RPBE + harmonic transition-state theory on rescaled r2SCAN geometries and vibrations predicts that F migration by the interstitial mechanism in Ni3Al (Pm-3m) (under 1 bar of F2, as if the solution stayed dilute and no compound formed) (remark: not checked against measurements; run without spin, though r2SCAN would give the crystal moments) has a common logarithm of the permeability coefficient in atoms per metre per second at 100 °C of -1.6, a common logarithm of the permeability coefficient in atoms per metre per second at 400 °C of 7.2 and a common logarithm of the permeability coefficient in atoms per metre per second at 800 °C of 11.3.
r2SCAN + harmonic transition-state theory gives diffusion of interstitial He in Cu (Fm-3m, cubic) (under 1 bar of He, as if the solution stayed dilute and no compound formed) (remark: not checked against measurements; rough, as the barrier is comparable to kT) a common logarithm of the permeability coefficient in atoms per metre per second at 100 °C of -41.1, a common logarithm of the permeability coefficient in atoms per metre per second at 400 °C of -15.4 and a common logarithm of the permeability coefficient in atoms per metre per second at 800 °C of -3.4.
r2SCAN + harmonic transition-state theory gives diffusion of interstitial N in Rh-Al compound RhAl (Pm-3m, cubic) (under 1 bar each of NH3 and H2, as if the solution stayed dilute and no compound formed) (remark: not checked against measurements) a common logarithm of the permeability coefficient in atoms per metre per second at 100 °C of -27.6, a common logarithm of the permeability coefficient in atoms per metre per second at 400 °C of -4.7 and a common logarithm of the permeability coefficient in atoms per metre per second at 800 °C of 6.1.
PBEsol + harmonic transition-state theory on rescaled r2SCAN geometries and vibrations gives diffusion of interstitial Cl in Ir (Fm-3m, cubic) (under 1 bar of Cl2, as if the solution stayed dilute and no compound formed) (remark: not checked against measurements; the small cell strains the interstitial, raising its energy; the small cell strains the saddle, raising its energy) a common logarithm of the permeability coefficient in atoms per metre per second at 100 °C of -121.5, a common logarithm of the permeability coefficient in atoms per metre per second at 400 °C of -59.5 and a common logarithm of the permeability coefficient in atoms per metre per second at 800 °C of -30.8.
RPBE + harmonic transition-state theory on rescaled r2SCAN geometries and vibrations predicts that diffusion of interstitial O in Pd (Fm-3m, cubic) (under 1 bar of O2, as if the solution stayed dilute and no compound formed) (remark: the same calculation in r2SCAN missed its lab check on diffusivities; run without spin, though r2SCAN would give the crystal moments) has a common logarithm of the permeability coefficient in atoms per metre per second at 100 °C of -4.3, a common logarithm of the permeability coefficient in atoms per metre per second at 400 °C of 5.6 and a common logarithm of the permeability coefficient in atoms per metre per second at 800 °C of 10.3.
PBEsol + harmonic transition-state theory on rescaled r2SCAN geometries and vibrations gives N migration by the interstitial mechanism in Hf (P63/mmc) (in the fastest direction, nearly isotropic, under 1 bar of N2, as if the solution stayed dilute and no compound formed) (remark: the same calculation in r2SCAN missed its lab check on diffusivities; beyond the dilute limit, so only a formal value) a common logarithm of the permeability coefficient in atoms per metre per second at 100 °C of 36.4, a common logarithm of the permeability coefficient in atoms per metre per second at 400 °C of 28.3 and a common logarithm of the permeability coefficient in atoms per metre per second at 800 °C of 24.6.
PBEsol + harmonic transition-state theory on rescaled r2SCAN geometries and vibrations gives diffusion of interstitial O in iridium silicide IrSi (Pnma, orthorhombic) (in the fastest direction, along [010], under 1 bar of O2, as if the solution stayed dilute and no compound formed) (remark: not checked against measurements; one hop wasn't confirmed by a DFT saddle, so a barrier may be higher) a common logarithm of the permeability coefficient in atoms per metre per second at 100 °C of 13.2, a common logarithm of the permeability coefficient in atoms per metre per second at 400 °C of 15.0 and a common logarithm of the permeability coefficient in atoms per metre per second at 800 °C of 15.8.
RPBE + harmonic transition-state theory on rescaled r2SCAN geometries and vibrations predicts that O migration by the interstitial mechanism in Ag (Fm-3m) (under 1 bar of O2, as if the solution stayed dilute and no compound formed) (remark: the same calculation in r2SCAN missed its lab check on diffusivities) has a common logarithm of the permeability coefficient in atoms per metre per second at 100 °C of 5.7, a common logarithm of the permeability coefficient in atoms per metre per second at 400 °C of 11.2 and a common logarithm of the permeability coefficient in atoms per metre per second at 800 °C of 13.9.
PBEsol + harmonic transition-state theory on rescaled r2SCAN geometries and vibrations predicts that diffusion of interstitial Ar in titanium nitride TiN (Fm-3m, cubic) (at rest Ar takes a site of N and pushes that atom out, under 1 bar of Ar, as if the solution stayed dilute and no compound formed) (remark: not checked against measurements; the small cell strains the interstitial, raising its energy; the small cell strains the saddle, raising its energy) has a common logarithm of the permeability coefficient in atoms per metre per second at 100 °C of -200.6, a common logarithm of the permeability coefficient in atoms per metre per second at 400 °C of -104.4 and a common logarithm of the permeability coefficient in atoms per metre per second at 800 °C of -59.8.
PBEsol + harmonic transition-state theory on rescaled r2SCAN geometries and vibrations predicts that diffusion of interstitial Cl in tantalum carbide TaC (Fm-3m, cubic) (at rest Cl takes a site of C and pushes that atom out, under 1 bar each of HCl and H2, as if the solution stayed dilute and no compound formed) (remark: not checked against measurements; the small cell strains the interstitial, raising its energy; the small cell strains the saddle, raising its energy; a lower path may have been missed) has a common logarithm of the permeability coefficient in atoms per metre per second at 100 °C of -151.0, a common logarithm of the permeability coefficient in atoms per metre per second at 400 °C of -76.1 and a common logarithm of the permeability coefficient in atoms per metre per second at 800 °C of -41.3.
RPBE + harmonic transition-state theory on rescaled r2SCAN geometries and vibrations predicts that diffusion of interstitial O in Ti-Al compound TiAl3 (I4/mmm, tetragonal) (in the fastest direction, nearly isotropic, under 1 bar of O2, as if the solution stayed dilute and no compound formed) (remark: not checked against measurements; beyond the dilute limit, so only a formal value) has a common logarithm of the permeability coefficient in atoms per metre per second at 100 °C of 37.3, a common logarithm of the permeability coefficient in atoms per metre per second at 400 °C of 28.7 and a common logarithm of the permeability coefficient in atoms per metre per second at 800 °C of 24.8.
r2SCAN + harmonic transition-state theory predicts that diffusion of interstitial Cl in Cu-Al compound CuAl2 (I4/mcm, tetragonal) (in the fastest direction, along [001], under 1 bar of Cl2, as if the solution stayed dilute and no compound formed) (remark: not checked against measurements) has a common logarithm of the permeability coefficient in atoms per metre per second at 100 °C of -14.5, a common logarithm of the permeability coefficient in atoms per metre per second at 400 °C of -0.2 and a common logarithm of the permeability coefficient in atoms per metre per second at 800 °C of 6.5.